According to r2SCAN, a neutral Li-on-Ru antisite in LiSr2RuO6 (space group Fm-3m) (40-atom cell) has an avg. 1NN radial relaxation around the defect (+ outward, − inward) of 0.099 angstrom and a maximum atomic displacement in the host lattice of 0.211 angstrom.